Calculated properties

## AgSeO3 in P2_1/m
HSEsol results
K_0: 84 GPa

## KCsO in P4/nmm
r2SCAN meta-GGA results
mean atomic volume: 27.8 Å³ per atom